With r2SCAN with HSE06 band edges, we obtain for arsenic replacing germanium in GeSi3 (P-4m2) (ordered alloy, chemical potentials referenced to the elemental phases) (remark: not checked against measurements) a ΔHf (EF = E_VBM + Eg/2) of 0.09 eV and an energetically most favorable charge state, Fermi level halfway between VBM and CBM of 1 e.
With rev-vdW-DF2 with HSE06 band edges, we obtain for beryllium replacing tin in tetragonal SnO (using elemental reference phases for the atomic chemical potentials) (remark: an unsure finite-size correction; not checked against measurements) a ΔHf (EF = E_VBM + Eg/2) of -1.18 eV and an energetically most favorable charge state, Fermi level halfway between VBM and CBM of 0.00 e.
With DFT-HSE06, we obtain for hydrogen replacing oxygen in hafnon (HfSiO4) (using elemental reference phases for the atomic chemical potentials) (remark: not checked against measurements) a ΔHf (EF = E_VBM + Eg/2) of 4.80 eV, an energetically most favorable charge state, Fermi level halfway between VBM and CBM of 1 e, a formation energy at the VBM for charge state +1 of 1.20 eV and a formation energy at the VBM for charge state -1 of 12.35 eV.
With r2SCAN with HSE06 band edges, we obtain for interstitial argon in Ge (using elemental reference phases for the atomic chemical potentials) (remark: an unsure finite-size correction; a lower state may be missing; not checked against measurements) a ΔHf (EF = E_VBM + Eg/2) of 5.18 eV and an energetically most favorable charge state, Fermi level halfway between VBM and CBM of 0.00 e.
With DFT-HSE06, we obtain for interstitial nitrogen in C (Fd-3m) (using elemental reference phases for the atomic chemical potentials) (remark: a lower state may be missing; not checked against measurements) a ΔHf (EF = E_VBM + Eg/2) of 9.79 eV, an energetically most favorable charge state, Fermi level halfway between VBM and CBM of 0.00 e, a formation energy at the VBM for charge state +1 of 9.08 eV, a formation energy at the VBM for charge state 0 of 9.79 eV and a formation energy at the VBM for charge state -1 of 13.74 eV.
With rev-vdW-DF2 with HSE06 band edges, we obtain for iron replacing tantalum in Ta3N5 (Cmcm) (Wyckoff position 4c, 6-fold coordinated by N, mean distance 2.08 Å, elemental reservoirs) (remark: not checked against measurements) a ΔHf (EF = E_VBM + Eg/2) of 5.58 eV and an energetically most favorable charge state, Fermi level halfway between VBM and CBM of -1 e.
With r2SCAN with HSE06 band edges, we obtain for Pb on Ga's site in β-Ga2O3 (C2/m) (on the 4i site with 6 O neighbours at a mean 2.00 Å, with the pure elements as reservoirs) (remark: not checked against measurements) a ΔHf (EF = E_VBM + Eg/2) of 3.17 eV and an energetically most favorable charge state, Fermi level halfway between VBM and CBM of 1 e.
With rev-vdW-DF2 with HSE06 band edges, we obtain for tantalum replacing indium in InSb (using elemental reference phases for the atomic chemical potentials) (remark: an unsure finite-size correction; not checked against measurements) a ΔHf (EF = E_VBM + Eg/2) of 2.49 eV and an energetically most favorable charge state, Fermi level halfway between VBM and CBM of 1 e.
Calculations on carbon replacing dysprosium in cubic Dy2O3 (Wyckoff 24d, CN = 6 (O), d_avg = 2.28 Å, μi = μi(elemental phase)) with r2SCAN with HSE06 band edges (remark: the guest's 4f shell is frozen; not checked against measurements) yield a ΔHf (EF = E_VBM + Eg/2) of 8.77 eV and an energetically most favorable charge state, Fermi level halfway between VBM and CBM of 1 e.
With r2SCAN+rVV10 with HSE06 band edges, we obtain for interstitial tungsten in ZnTe (using elemental reference phases for the atomic chemical potentials) (remark: a lower state may be missing; not checked against measurements) a ΔHf (EF = E_VBM + Eg/2) of 5.45 eV and an energetically most favorable charge state, Fermi level halfway between VBM and CBM of 1 e.
With r2SCAN with HSE06 band edges, we obtain for Ba on Si's site in diamond cubic Si (Fd-3m) (with the pure elements as reservoirs) (remark: not converged with the cell's size; not checked against measurements) a ΔHf (EF = E_VBM + Eg/2) of 3.54 eV and an energetically most favorable charge state, Fermi level halfway between VBM and CBM of 0.00 e.
With DFT-HSE06, we obtain for interstitial hydrogen in GaAs (using elemental reference phases for the atomic chemical potentials) (remark: not checked against measurements) a ΔHf (EF = E_VBM + Eg/2) of 1.43 eV, an energetically most favorable charge state, Fermi level halfway between VBM and CBM of 1 e, a formation energy at the VBM for charge state +1 of 0.75 eV and a formation energy at the VBM for charge state -1 of 2.56 eV.